{"compound": "pyrochlore Y2Ge2O7", "space_group": "Fd-3m", "method": "an optimally tuned hybrid (PBE-based, with a spin-orbit correction)", "calculated Eg^dir − Eg (optimally tuned hybrid) [eV]": 0.10}
{"compound": "Bi2Y2Sr9Se9", "space_group": "C2/m", "method": "hybrid DFT (HSE06)", "calculated lowest direct bandgap [eV]": 1.68, "calculated band gap with SOC [eV]": 1.16}
{"compound": "Al3S4Cl", "space_group": "C2", "method": "DFT (r2SCAN)", "shear modulus μ [GPa]": 21, "Young's modulus of elasticity [GPa]": 51}
{"compound": "Ag23PbTcSb7O32", "space_group": "C2", "method": "DFT (r2SCAN)", "remark": "the magnetic order is undecided", "site magnetic moment (max.) [μB]": 1.63, "magnetisation μ0M [T]": 0.04, "energy gain of the FM state over the most stable alternative spin configuration [meV per magnetic atom]": -8}